r²SCAN with a full core hole predicts that an O atom (neighbours Zn at 1.93 Å (which has 4 O), Zn at 1.94 Å (4 O), Zn at 1.97 Å (4 O), Zn at 1.97 Å (4 O); 2.82 Å from the defect) at an O vacancy (charge 0; the missing O was bonded to 1 In and 3 Zn; nearest metals Zn at 1.7 Å, In at 1.9 Å, Zn at 2.1 Å, Zn at 2.4 Å and Zn at 3.2 Å) in non-crystalline In-Zn oxide of metal composition In:Zn = 1:3 (broadening of 1 eV, energy axis shifted so the ZnO peak matches experiment) (remark: such values missed their lab check; a learned potential made the glass; it may ionize in a larger cell) has an O K-edge absorption threshold (taken at a cross-section of 0.25 Mb) of 532.39 eV, an O K-edge XAS intensity-weighted average energy (IWAE, 528–548 eV) of 538.87 eV, a X-ray absorption peak energy E_p (O K edge, 1st of 3 peaks) of 534.5 eV, an E_peak (O K-edge XAS, 2nd of 3 peaks) of 536.8 eV and an O K-edge XAS peak energy E_peak (3rd of 3) of 543.4 eV.
RPBE + Boltzmann transport with electron-phonon scattering predicts that fcc NiH (remark: the same calculation in r2SCAN missed its lab check) has a phonon contribution to the electrical resistivity at 295 K of 5.87 μΩ-cm and an EMFP at 295 K (ρλ product / phonon-limited resistivity) of 12.4 nm.
r2SCAN predicts that off-center N on the Al site in orthorhombic Ni5Al3 [No. 65] (the 2b Al site, with the a axis shorter than b) has a relaxation volume in a 192-site supercell of 0.1 Å³, a shortest defect–Ni distance of 1.83 Å and a displacement of the N defect atom from its site center of 1.49 Å.
HSE06 (partly with r²SCAN force constants) + T-matrix and Boltzmann transport gives interstitial H in alpha-Al2O3 [R-3c] (charge -1, no free-carrier scattering, 1e20 defects/cm³, averaged over directions) (remark: the same calculation in r2SCAN missed its lab check on dopants that give free carriers; the defect's scattering is probably a little low) a relative reduction in κ_ph (300 K) of 14 % and an extra thermal resistivity at T = 300 K of 4.3 m K/kW.
r²SCAN+rVV10 predicts that the reaction [C2H3O]* + Hf(NMe2)4 → NMe2* + [C2H3O]Hf(NMe2)3* (Hf(NMe2)4 = tetrakis(dimethylamido)hafnium) at a full inhibitor layer of acetic acid (bound by AcOH → C2H3O* + O* + ½ H2; 3.9 per nm²) on bare Mo(110) (1.54 nm² cell) has a net Bader charge of the reacting Mo atom at the TS of 0.83 e, a net Bader charge of the reacting O atom at the TS of -1.19 e, a net Bader charge of the reacting Hf atom at the TS of 2.48 e and a net Bader charge of the reacting N atom at the TS of -1.17 e.
r²SCAN on r²SCAN+rVV10 geometries gives a Si atom (in Cl3Si; bonded to 3 Cl, and to O of the surface) of reacted SiCl4 (split into Cl3Si (on O) and Cl (on Ga)) on amorphous InGaZnO4 surface with OH at an areal density of 6.9 nm⁻² (θ = 0.86 nm⁻²) (remark: one small patch, and a learned potential made the glass; the surface is metastable, as it has a lower form; other products may be lower) a ground-state QTAIM charge of Si of 2.98 e, a Bader charge on core-ionised Si, counting the hole's positive charge of 2.64 e and a number of electrons gained by the adsorbate on core-hole formation from Bader analysis, which overestimates the charge transfer of 0.31.
transition-state theory on r²SCAN+rVV10 gives the reaction O-H* + MoCl5 → O-MoCl4* + HCl at a full inhibitor layer of bis(dimethylamino)dimethylsilane (bound by SiMe2(NMe2)2 + H* → SiC4H12N* + C2H7N; 0.7 per nm²) on methylated amorphous SiO2 with 2.8 × 10¹⁴ Si-CH3/cm² and 1.4 × 10¹⁴ OH/cm² (SiOCH model) (1.45 nm² surface unit cell, gas-phase pressure of 10 Pa) (remark: not checked against measurements; its electronic state is in doubt; one patch of a glass that a learned potential made; the adsorbed precursor is ionized, so this holds only at about one per cell; the slab may have a lower form; with estimated vibrations) an Arrhenius activation energy for reaction from the adsorbed state (400 °C) of 2.26 eV, a log10 of the frequency factor for reaction of the adsorbed molecule in s⁻¹ at 400 °C of 11.8 and a log10[k(400 °C)/s⁻¹] for the adsorbed precursor state reacting of -5.1.
r²SCAN+rVV10 gives trisilylamine adsorbed on Si0.5Ge0.5(100)-(2×1), with one Cl on each dimer atom (adsorbed without dissociation, 0.82/nm²) (remark: one random arrangement of the alloy; at best metastable, as a reacted form is lower in r2SCAN+rVV10) a deformation energy of the surface of 0.06 eV, an adsorbate distortion energy of 0.03 eV, an interaction energy of the strained adsorbate and surface in the distortion/interaction analysis of -0.43 eV and a nonlocal vdW term of the adsorption energy of -0.31 eV.
HSE06 predicts that interstitial Cr in tetragonal PbTiO3 [P4mm] (remark: a lower state may be missing; a further charge may be stable; a charge may not be stable; this method missed its lab check) has a max. stable charge state q of 6 e.
transition-state theory on r²SCAN+rVV10 gives the reaction [C4H9S]* + MoOF4 → F* + [C4H9S]MoOF3* at a full inhibitor layer of butanethiol (bound by BuSH → C4H9S* + ½ H2; 5.6 per nm²) on bare TiN(100) surface (1.78 nm² surface unit cell, gas-phase pressure of 10 Pa) (remark: not checked against measurements; from a constrained structure, not a true saddle; in the adsorbed product the ligand only bridges to the surface; other bonds change too; the reference layer relaxed to a lower form; the top may be a constrained point on the way into the layer; with estimated vibrations) a log10(k_rev/s⁻¹) at 400 °C of -2.7.
DD-PBE0 on HSE06 geometries gives F on O's site next to interstitial H in monoclinic HfO2 [P21/c] (charge -1, spin 1/2, on the O site with 3 Hf at a mean 2.08 Å, about C1 symmetry, nucleus: Hf with 7 O at 2.05 to 2.26 Å, 3.41 Å from the atom with the most spin) (remark: hardly checked against measurements for such a metal; this charge is never the stable one; the orbital term is left out, and may be large; the isotropic part lacks core polarization) a ¹⁷⁷Hf Fermi contact hyperfine interaction of 26.1 MHz and a ¹⁷⁷Hf anisotropic hyperfine parameter b (A∥ = a + 2b) of -0.58 MHz.
harmonic transition-state theory on RPBE//rev-vdW-DF2 gives Cl atom transfer from adsorbed SiClF2 to the Si-terminated C54-TiSi2(111) surface, leaving SiF2* (remark: the saddle has no imaginary mode on a rigid slab) a log10(k_1/s⁻¹), forward step, T = 200 °C of 10.2, a log10(k_1/s⁻¹), forward step, T = 300 °C of 10.7, a log10(k_1/s⁻¹), forward step, T = 400 °C of 11.0 and a log10 of the reverse reaction rate per site in s⁻¹ at unit coverages and 300 °C of 12.4.